| crystal | symmetry | system | functional | remark | result |
|---|---|---|---|---|---|
| Al₃BiO₆ | Cm, No. 8 | - | DFT (LDA) | - | hole effective mass mh* harmonically averaged over directions 1.653 mₑ |
| La₂BAlO₆ | P4/mmm, No. 123 | - | PET-OMat-S (machine-learned potential) | - | shear modulus (VRH average) 124.8 GPa; VRH-averaged elastic modulus E 309.0 GPa; elastic tensor component C11 309.4 GPa; elastic tensor component C12 131.0 GPa; elastic tensor component C13 143.5 GPa; elastic tensor component C33 318.6 GPa |
| Al₃LuO₆ | R3, No. 146 | -1.6% uniaxial strain parallel to [11̄00] | DFT-PBE | doubtful | hole effective mass mh* harmonically averaged over directions 2.379 mₑ |
| Mg₃Lu | Pm3̄m, No. 221 | - | rev-vdW-DF2 | - | incompressibility 40 GPa |
| Hg₃ZnSeTe₃ | P4/mmm, No. 123 | - | DFT-PBEsol | - | E_f -0.07 eV per atom |
| TiCrCN | Cm, No. 8 | - | r2SCAN+rVV10 | - | computed E_gap 0.00 eV |
| Ni₃Au₃Mn₂ | P4̄m2, No. 115 | - | DFT-PBE | doubtful | density of states within about 0.2 eV of the Fermi energy 0.355 states/eV per atom; spin polarization P close to the Fermi level 5.58 % |
| AlFeBi₂O₆ | P4/mmm, No. 123 | P = 4.5 GPa | DFT-PBEsol | - | mean atomic volume 10.5 Å³ per atom |